First-principles data

At the transition-state theory on HSE06-D3(BJ)//r2SCAN+rVV10 with a ωB97M-V cluster correction level, the etch step (*NH)(*O)2SiF + CH3F(g) → (*NH)(*O)SiF2 + *OCH3 (CH3F breaking the Si-O back bond; NH in place of one of the site's O neighbours) on OH-terminated SiO$_2$(101) (α-cristobalite, single silanols, 4.9 OH nm⁻²) (1.63 nm² cell) (remark: r2SCAN+rVV10 missed its lab check on barriers) shows a log10(r/s⁻¹) for barrier crossing per vacant site from the gas at 1 Torr and 25 °C of -50.3, a log10(r/s⁻¹) for barrier crossing per vacant site from the gas at 1 Torr and 250 °C of -28.2, a log10(r/s⁻¹) for barrier crossing per vacant site from the gas at 1 Torr and 600 °C of -16.2, a log10(k/s⁻¹) for barrier crossing from the adsorbed state at 25 °C of -46.4, a log10(k/s⁻¹) for barrier crossing from the adsorbed state at 250 °C of -21.8 and a log10(k/s⁻¹) for barrier crossing from the adsorbed state at 600 °C of -8.7.
At the transition-state theory on HSE06-D3(BJ)//r2SCAN+rVV10 level, the etch step (*Si)2(*SiF)SiF + HF(g) → (*Si)2SiF2 + *SiHF (HF breaking the Si-Si dimer bond) on Si(100)-(2×1) passivated with one F per dimer atom (two per dimer) (1.18 nm² cell) (remark: r2SCAN+rVV10 missed its lab check on barriers) shows a log10(rate/s⁻¹) per free site, from the gas at 1 Torr and 25 °C of -17.9, a log10(rate/s⁻¹) per free site, from the gas at 1 Torr and 250 °C of -8.8, a log10(rate/s⁻¹) per free site, from the gas at 1 Torr and 600 °C of -3.9, a log10(k/s⁻¹) from the adsorbed state at 25 °C of -11.4 and a log10(k/s⁻¹) from the adsorbed state at 250 °C of -1.1.